formula & case & theory & remark & r(Si_attacked–C_leaving) [Å] & Si···O separation of the attacked centre and the guest molecule's O [Å] & d(O_molecule–H_transferred) [Å] & distance between the leaving-group carbon and the transferring hydrogen [Å] \\
\hline
OSG (SiCOH) with a Si-CH$_{2}$-Si to Si-O-Si ratio of 1:3 (Si$_{32}$C$_{16}$O$_{48}$H$_{32}$ cell) & reaction Si-C + CH3OH → Si-OCH3 + H-C of one molecule with one Si-C bond, at one 1.84 Å bond picked for a low product, with the attacked Si bonded to 3 O and 1 C, and the leaving C to 2 H and 2 Si at angles of 106°, 111° and 117° to the bond, with the molecule beside it, before it reacts & r2SCAN+rVV10 & the glass is a bond-switching model & 1.84 & 3.68 & 0.97 & 3.70 \\